First-principles data

HISS gives HfTiNi6 [Cmmm] a V/N of 11.9 Å3/atom.
GGA-PBEsol gives L12 Mn3Ge [No. 221] (+1% isotropic strain within the (001) plane) a V/N of 11.6 Å3/atom.